## LaPd2Al2 in I4/mmm
r²SCAN results
heat of formation: -0.83 eV atom⁻¹

## Cs₂KP in P6₃/mmc
r²SCAN+rVV10 results
heat of formation: -0.36 eV atom⁻¹

## Sc₅Ir₂ in C2/c
r²SCAN results
heat of formation: -0.74 eV atom⁻¹

## Ba₃Te₂Br in C2/m
r²SCAN+rVV10 results
heat of formation: -2.05 eV atom⁻¹

## Mg3PdPt2In3 in P-62m
r²SCAN results
heat of formation: -0.61 eV atom⁻¹

## Ba₈PtP₂ in C2/m
r²SCAN results
heat of formation: -0.71 eV atom⁻¹

## Rb₂LiLa(BO₃)₂ in P2₁/c
r²SCAN results
heat of formation: -2.72 eV atom⁻¹

## LaCuAl₂ in Cmcm
r²SCAN results
heat of formation: -0.46 eV atom⁻¹

## Li2BaSnTe4 in I-42m
r²SCAN+rVV10 results
heat of formation: -1.06 eV atom⁻¹

## Hf₅N₄ in R3̄m
r²SCAN results
heat of formation: -1.68 eV atom⁻¹

## KTl₂PaI₈ in P2/m
r²SCAN+rVV10 results
heat of formation: -0.98 eV atom⁻¹

## double perovskite Ba₂TbOsO₆
r²SCAN results
heat of formation: -2.77 eV atom⁻¹

## BaCu₂Sn₂ in P4/nmm
r²SCAN results
heat of formation: -0.35 eV atom⁻¹

## CsAuSeS2 in C2/c
r²SCAN+rVV10 results
heat of formation: -0.57 eV atom⁻¹

## Sr₆Ag₂NS in P2₁/c
r²SCAN+rVV10 results
heat of formation: -0.73 eV atom⁻¹

## Mg₂InSn₃ in Cmmm
r²SCAN results
heat of formation: 0.00 eV atom⁻¹